DFT results

SnHgCuAgTe$_{4}$ [I$\bar{4}$, #82] was studied in r²SCAN+rVV10, where its net magnetic moment equals 0.00 μB/atom.

BiAuPd$_{4}$ [C2/m, #12] was studied in DFT (r2SCAN), where its net magnetic moment equals 0.00 μB/atom.

Pt$_{8}$V [I4/mmm, #139] was studied in DFT (r2SCAN) (remark: the magnetic order is undecided), where its net magnetic moment equals 0.02 μB/atom.

Within r²SCANh, HgAg$_{2}$GeSe$_{4}$ [I$\bar{4}$2m, #121] is found to have a net magnetic moment of 0.00 μB/atom.

PaCaF$_{6}$ [Fm$\bar{3}$m, #225] was studied in DFT (r2SCAN) (remark: the magnetic order is undecided), where its net magnetic moment equals 0.12 μB/atom.

PtTe$_{5}$ [P2$_{1}$/m, #11] was studied in DFT (r2SCAN), where its net magnetic moment equals 0.00 μB/atom.

CsYHgSe3 [Cmcm] was studied in HSEsol, where its net magnetic moment equals 0.00 μB/atom.

Within r²SCANh, Sc$_{2}$ZnO$_{4}$ [C2/m, #12] is found to have a net magnetic moment of 0.00 μB/atom.

GaBe$_{2}$CuSe$_{4}$ [I$\bar{4}$, #82] was studied in DFT (r2SCAN), where its net magnetic moment equals 0.00 μB/atom.

Within DFT (r2SCAN), Ni$_{4}$TiP$_{2}$ [P4$_{2}$/mnm, #136] (remark: the magnetic order is undecided) is found to have a net magnetic moment of 0.10 μB/atom.

P$_{4}$O$_{7}$S [P$\bar{1}$, #2] was studied in r²SCAN+rVV10, where its net magnetic moment equals 0.00 μB/atom.

In$_{2}$MgSc$_{5}$ [P4/mmm, #123] was studied in DFT (r2SCAN), where its net magnetic moment equals 0.00 μB/atom.